Simulation summary

Q: What does LDA give for Te substituting for Br in vacancy-ordered double perovskite K2PtBr6 (Fm-3m) (1 in 24) (remark: doubtful)?
A: The substitution energy is 1.6 eV.

Task: estimate the RPBE result for the (100) surface of NaZnSb (P4/nmm) (11.0 Å film).
Answer: ionization energy 3.2 eV